At the DFT (r2SCAN) level, Sc substituting for Al at the coincidence interface of Al3Sc(111) with N-terminated TiN(111) (one antisite atom per 0.87 nm², matched at 1:4 surface cells, rotated by 0°, TiN strained by -3.4% and -3.4%) (remark: not checked against measurements; an idealized interface, with no sites tried inside the TiN) shows a segregation energy from a substitutional site in bulk Al3Sc (negative if bound) (most stable site) of -1.70 eV. According to a collision-limit estimate on PBE0-D3(BJ), the gas-phase reaction [Zn(NHMe)2]2 → 2 Zn(NHMe)2 (remark: not checked against measurements) has a log10 of an upper bound on the high-pressure rate constant in s⁻¹ (200 °C) of 3.3, a log10 of an upper bound on the high-pressure rate constant in s⁻¹ (300 °C) of 6.1 and a log10 of an upper bound on the high-pressure rate constant in s⁻¹ (400 °C) of 8.1.